CsScO2 in P63/mmc, no. 194 by TASK → average electron effective mass 0.45 m0
B3PAsSb in P3m1, no. 156 by sX-LDA → average electron effective mass 0.29 m0
Li2YScSeS3 in Pm by GGA-PBEsol (remark: doubtful) → average electron effective mass 0.48 m0
Ga5P2As3 in Imm2 by GGA-PBEsol → average electron effective mass 0.06 m0
GaAl2N2P in Cm, no. 8 by MGGAC → average electron effective mass 0.34 m0
BaCdB2O5 in C2, no. 5 by SCAN+rVV10 → average electron effective mass 0.54 m0
H2InI2Br3 in P1, no. 1 by r2SCAN+D3(BJ) → average electron effective mass 0.78 m0
Rb4SSe in P4/mmm, no. 123 by HSE03+SOC → average electron effective mass 0.34 m0
Na4Ag2BrCl5 in Cmmm, no. 65 by r²SCAN → average electron effective mass 0.37 m0
Rb2InBiBr5Cl in P1, no. 1 by r²SCAN → average electron effective mass 0.43 m0
K2Ag2TiS4 in C222, no. 21 by HSE12s+SOC → average electron effective mass 0.83 m0
Lu2Y2GaN5 in R-3m, no. 166 by HSE → average electron effective mass 0.30 m0
TiSiC2 in Pmn21, no. 31 by optB88-vdW → average electron effective mass 0.55 m0
MgCdZn4Te6 in P3m1, no. 156 by GGA-PBEsol → average electron effective mass 0.09 m0
YInS2 in R-3m, no. 166 by WC (remark: doubtful) → average electron effective mass 0.89 m0
ScBa2TaO6 in Amm2, no. 38 by GGA-PBEsol (remark: doubtful: two programs disagree under PBEsol) → average electron effective mass 0.54 m0